Calculated properties

formula	space group	system	theory	remark	result
zinc-blende ZnSe	F-43m	Ni on Zn's site	HSE06	this method missed its lab check	highest stable defect charge state 0.00 e; q_min (lowest stable charge state) -1 e
monoclinic hafnium dioxide	P21/c	niobium-for-hafnium substitution adjacent to an oxygen vacancy defect (Nb_Hf–Vac_O), on the O site with 4 Hf neighbours at a mean 2.20 Å, net spin 1 μB at charge 0 and 2 μB at charge -1	HSE06	the host also self-traps holes; such energies were too low in their lab check	Eem for hole capture at q = -1 (vertical, if radiative) 3.81 eV; vertical photoionisation energy for hole release from charge state 0 5.40 eV
the second intermediate in the aqueous cleavage of the Si-O bond of Si(OH)3-OSiH3 (a cluster model of SiO2) by water	-	3 further explicit waters, in pure water, associative path; at this point: adduct	B3LYP-D4/C-PCM	-	Si–O distance to the leaving group 1.758 Å
wurtzite GaN with Gd on 8.33% of the cation sites	-	(0001) film at -2% biaxial strain, one quasi-random Ga44Gd4N48 cell, single domain	r2SCAN	not checked against measurements	elastic constant C11 342 GPa; elastic constant C12 155 GPa; elastic constant C13 115 GPa; elastic constant C33 367 GPa; elastic constant C44 79 GPa
the aqueous cleavage of the Si-O bond of Si(OH)2-O in the ring Si(OH)2O(SiH2O)4 (a cluster model of SiO2) by HF2⁻	-	3 further explicit waters, etchant at 1 mol/L, associative path	ωB97M-V/SMD//B3LYP-D4	this method missed its lab check; the change with temperature is unreliable	ΔG‡ at 80 °C (maximum rise in G from the reactants or any prior minimum) 59.4 kJ/mol; log10 of the Eyring rate constant per bond (s⁻¹) at 80 °C and 1 M etchant 4.1
β-Si3N4(0001) (NH2: 6.0 nm⁻², NH: 6.0 nm⁻²)	-	band of the rock of CH3 bonded to N (the 2nd highest in wavenumber of 4 such; one mode per cell) at the reacting site after the step N-H* + SiMe3(NMe2) → N-SiMe2(NMe2)* + CH4, 1.5 nm² cell	rev-vdW-DF2	not checked against measurements; the product may have lower forms	IR intensity per cell with the field normal to the surface 1.5 km/mol
an isolated pair of neutral Sr and Pb atoms	-	lowest electronic state found, the interaction energy over the bare nuclei's repulsion	scalar-relativistic r2SCAN	not checked against measurements	screening function of the repulsive pair potential at 0.8 Å 0.0128; screening function of the repulsive pair potential at 0.9 Å 0.00896; screening function of the repulsive pair potential at 1 Å 0.00635
wurtzite InN	P63mc	As on In's site, charge +2, no free-carrier scattering, 1e20 defects/cm³	r2SCAN + T-matrix and Boltzmann transport	this method missed its lab check on dopants that give free carriers	mode-averaged phonon scattering rate at 0.5 THz due solely to defect-induced mass disorder 0.0024 ns⁻¹; mode-averaged phonon scattering rate at 1 THz due solely to defect-induced mass disorder 0.038 ns⁻¹; mode-averaged phonon scattering rate at 1.5 THz due solely to defect-induced mass disorder 0.20 ns⁻¹; mode-averaged phonon scattering rate at 2 THz due solely to defect-induced mass disorder 0.68 ns⁻¹; mode-averaged phonon scattering rate at 3 THz due solely to defect-induced mass disorder 7.6 ns⁻¹; mode-averaged phonon scattering rate at 4 THz due solely to defect-induced mass disorder 17 ns⁻¹
purple gold	Fm-3m	fluorite-type structure, in shear on (001) along [100], other stresses relaxed	r2SCAN	the structure may change to another form before the highest stress	shear component of the Cauchy stress at an imposed shear strain of 26.2% 5.01 GPa; shear component of the Cauchy stress at an imposed shear strain of 28% 4.92 GPa
Ca-doped rock-salt MgO (1 Ca replacing Mg in 16 formula units)	-	stress-free, space group Im-3m, pseudocubic axes a ≤ b ≤ c, single domain at 0 K and fixed strain	LDA	not checked against measurements; r2SCAN+rVV10 misses the rise in permittivity seen in real (Be,Mg)O films	large-signal εr (E ∥ c, ±1 MV/cm) 10.3; induced polarisation along the c axis at 1 MV/cm 0.83 μC/cm²; energy storage density at 1 MV/cm along c 0.41 J/cm³
gaseous BH2F	-	name: fluoroborane	r2SCAN-D4//ωB97X-D3(BJ)	-	first adiabatic ionization energy 11.57 eV
dissociative attachment process e + SiClI3 → I + SiClI2⁻ in the gas phase	-	-	ωB97M-V//ωB97X-D3(BJ)	not checked against measurements	thermochemical reaction threshold ΔE(0 K) -0.40 eV
Ni_Te in free-standing monolayer 2H-MoTe2	-	-	HSE06	a hybrid suits the metal reservoir poorly; a lower bound, as the guest's own compounds aren't counted; not checked against measurements	energy of formation when neutral, molybdenum-rich, taking nickel from its fcc crystal 2.19 eV; energy of formation when neutral, tellurium-rich, taking nickel from its fcc crystal 2.69 eV
the aqueous reaction HF + SiH(OH)3 → SiF(OH)3 + H2	-	undissociated molecules at 1 mol/L in pure water, no explicit solvent	ωB97M-V/SMD//B3LYP-D4	checked against only a few measurements; the continuum hydrates HF too weakly	free-energy change ΔG from reactants to products at 25 °C -122.5 kJ/mol; reaction energy (electronic, no ZPE or thermal corrections) -116.9 kJ/mol
clean W(110) surface	-	O atom (bonded to H and C, and to W of the surface) of intact adsorbed BuOH, coverage 0.88 per nm²	r2SCAN+rVV10	-	d(O–H) 0.97 Å; d(O–C) 1.46 Å; r(O_ads–W_surf) 2.20 Å; height h above the top non-H atom of the adsorbate-free slab 2.3 Å
fragmentation of gaseous CHCl2I⁺ to CCl2I⁺ and a neutral H atom	-	-	ωB97M-V//ωB97X-D3(BJ)	not checked against measurements	energy change on dissociation at 0 K 1.96 eV
interstitial O at the coincidence interface of Al-terminated θ-CuAl2(001) with Ti(0001)	-	one solute atom per 1.08 nm², matched at 3:15 surface cells, rotated by 15°, Ti strained by 0.1% and -3.6%	RPBE	the same calculation in r2SCAN missed its lab check; an idealized interface, with no sites tried inside the Ti; the partner has distorted; the interface was relaxed in a higher electronic state; the fracture surfaces are metastable; the conductor would break within itself first	ΔW_sep per solute atom (Rice-Wang), solute on the CuAl2 fracture surface, negative for embrittlement 0.28 eV
gaseous SiMe(OH)2	-	name: dihydroxo(methyl)silicon	ωB97X-D3(BJ)	-	Si Hirshfeld charge 0.36 e; net Hirshfeld charge on the Me ligand -0.07 e; lowest Hirshfeld group charge among the hydroxyl ligands -0.15 e; max. Hirshfeld charge per OH ligand -0.14 e; Hirshfeld atomic spin population of silicon 0.70; methyl Hirshfeld spin population 0.12
clean Cu(111) surface	-	C atom (in CO; bonded to O, and to 3 Cu of the surface) of reacted COS (split into CO (on Cu) and S (on Cu)), coverage 1.14 per nm²	RPBE ΔSCF on r2SCAN+rVV10 geometries	not checked against measurements; other products may be lower	XPS chemical shift of C 1s vs. C bonded to O and S in the free COS molecule, corrected by adding the adsorbate-free surface's work function -4.85 eV
reaction Ti(N(CH3)2)2(Cp)* → Ti(N(CH3)2)(Cp)* + N(CH3)2* on Al-terminated Al3Ti(110)	-	-	RPBE//rev-vdW-DF2	-	Ea from the adsorbed reactant 0.41 eV
zinc-blende InP	F-43m	interstitial P, charge 0, spin 1/2, about Cs symmetry, nucleus: In with 5 P at 2.53 to 2.93 Å, 2.93 Å from the atom with the most spin, mean of 2 alike	DD-PBE0 on HSE06 geometries	the isotropic part lacks core polarization	isotropic hyperfine coupling constant a_iso for ¹¹⁵In -15.7 MHz; anisotropic ¹¹⁵In hyperfine interaction constant b (A∥ = a + 2b) -4.92 MHz
single W adatom on freestanding graphene with a divacancy passivated by 4 H atoms, one per edge atom	-	-	r2SCAN+rVV10	not checked against measurements; a trap on the path costs more to leave; assumes that the spin changes freely	Eb for penetration through the sheet, from the landing site 0.91 eV
CH3-terminated amorphous SiO2 (4.1 Si-CH3 nm⁻²)	-	C atom (in a molecule with no bond to the surface; bonded to H, 2 C and Hf; one of 5 alike) of intact adsorbed HfCp(NMe2)3, coverage 0.69 per nm²	r2SCAN on r2SCAN+rVV10 geometries	one small patch, and a learned potential made the glass	Bader charge on C in the ground state -0.16 e; Bader atomic charge q(C) in the core-hole final state, hole charge counted -1.28 e; increase in the adsorbate's Bader electron population with the core hole (an overestimate of the charge transfer) 0.04; range (max − min) of C 1s shifts over like atoms in the initial-state approximation 0.07 eV
gaseous HfF(NH3)	-	name: amminefluorohafnium	B2GP-PLYP-D3(BJ)//ωB97X-D3(BJ)	not checked against measurements	vertical ionization potential 5.95 eV; first adiabatic ionization energy 5.94 eV; electron affinity (vertical) 0.07 eV